Simulation summary

HSE06 gives the (100) surface of PtNi8 (I4/mmm) (7.5 Å film) (remark: doubtful: the cells may be in different spin or electronic states, so their differences needn't come from the stated change) a work function φ of 4.09 eV.
r²SCAN+SOC predicts that Ir3ZrMg2 (Cmmm, orthorhombic) has an electronic DOS in a window of about ±0.4 eV centered on the Fermi energy of 0.280 states/eV per atom.
r2SCAN gives a zinc substitutional on magnesium (ZnMg) in C15b Ni4LaMg (1 in 4) an energy of substitution of 0.02 eV.
PBEsol gives an aluminum substitutional on silicon (AlSi) (site 1 of 4) in Ge5Si7 (P-4m2, tetragonal) (1 in 28) a theoretical E_LUMO − E_HOMO of 0.000 eV.
PBEsol gives the (001) surface of WTa2Ge6 (C222, orthorhombic) (13.4 Å film) a work function φ of 4.30 eV.
B3PW91 gives CsRbNa2Zn2S4 (C2) (remark: doubtful: it includes the strain energy of another functional's geometry) an alloy formation enthalpy from the C2/c parent compounds CsNaZnS2 and RbNaZnS2 of 2.007 meV/atom.
HSE06 gives Sr3BaSe3Te (Immm, orthorhombic) a D_calc of 4.646 g/cm^3, a mean distance to the closest neighbouring atom of 3.156 Å, an a-axis length of 6.480 Å, a lattice constant b of 6.546 Å, a lattice parameter c of 12.89 Å and a mean interatomic distance between barium and its 6 nearest neighbouring atoms of 3.271 Å.
HSE06 gives neutral tellurium on the scandium site (TeSc) (next to 6 Sb) in Sc3Sb2Te (P63/mmc, hexagonal) (48-atom cell, from the pure elements) (remark: doubtful: it includes the strain energy of another functional's geometry) an E_form of 5.33 eV.
PBEsol predicts that the (110) surface of Y4AgZn (P4/mmm) (7.5 Å film) has an electronic DOS in a window of about ±0.2 eV centered on the Fermi energy of 1.227 states/eV per atom.
r²SCAN+rVV10 predicts that a neutral sulfur interstitial (S(i)) in La2GeS5 (Pbam, orthorhombic) (32-atom cell, from the pure elements) has an E_form of 1.23 eV.
LDA predicts that neutral carbon in an interstitial position (C(i)) in NiCrSrP2 (I-4m2, tetragonal) (25-atom cell) has an electronic DOS in a window of about ±0.4 eV centered on the Fermi energy of 0.613 states/eV per atom.
PBEsol predicts that PdLa3 (Pnma, orthorhombic) (remark: without LO-TO splitting) has a highest phonon wavenumber at q = 0 (without LO–TO splitting) of 124 1/cm.
r2SCAN gives K substituting for Nb in Ca2Nb2O7 (Fd-3m) (1 in 8) an a-axis length of 10.54 Å, a ⟨dNN⟩ (dopant site, 6-fold coordination) of 2.556 Å and a ΔV_atom/V_atom of 3.187 %.
PBEsol predicts that VCuAg2Te4 (P-42m, tetragonal) has a lowest photon energy hν with α ≥ 10 μm⁻¹ of 1.188 eV, a reflectance R at λ = 589 nm of 38.55 %, a refractive index at 589 nm of 2.793, a k at 589 nm of 1.948, a refractive index at 193 nm of 1.927 and a k at 193 nm of 2.037.
r2SCAN predicts that a magnesium substitutional on bismuth (MgBi) in BiTi3 (Pm-3n, cubic) (1 in 8) has an a-axis length of 5.287 Å, a ⟨dNN⟩ (dopant site, 12-fold coordination) of 2.933 Å and a ΔV_atom/V_atom of -0.232 %.
DD-PBE0 predicts that a neutral Cu-on-Ga antisite in CuGaSi2O6 (R3) (40-atom cell) (remark: doubtful: the k-mesh, or the interpolation on it, may be too coarse) has a theoretical E_LUMO − E_HOMO of 0.652 eV.
HISS predicts that the (100) surface of AgMo5 (C2/m, monoclinic) (7.7 Å film) has an electronic DOS in a window of about ±0.2 eV centered on the Fermi energy of 0.534 states/eV per atom.
LDA predicts that WTaSe4 (P-6m2, hexagonal) has an electronic DOS in a window of about ±0.4 eV centered on the Fermi energy of 0.379 states/eV per atom.
r2SCAN predicts that Cu substituting for Pd (next to 4 Mn and 8 Pt) in MnPt4Pd3 (C2/m) (1 in 12) (remark: doubtful) has an energy of substitution of 0.04 eV.
r2SCAN gives a lutetium substitutional on ruthenium (LuRu) in FeSi-type RuSi (1 in 16) an a-axis length of 4.740 Å, a ⟨dNN⟩ (dopant site, 13-fold coordination) of 2.784 Å and a ΔV_atom/V_atom of 2.207 %.
HISS+SOC gives PtSnO4 (I41md, tetragonal) a theoretical min. direct gap of 3.863 eV.
HISS gives a slab cut parallel to the (100) plane of MoZrHf (about 8 Å thick, with Ti for the outermost Zr) a theoretical band gap of 0.00 eV.
HSE06 gives an yttrium substitutional on hafnium (YHf) (4-fold site) in PdHf6As2 (P31m, trigonal) (1 in 18) an energy of substitution of 0.50 eV.
EAM (force field) predicts that Fe2Co2PtNi (P-3m1) has a lowest optical-branch frequency at the BZ center (negative for an imaginary mode) of 111.8 1/cm.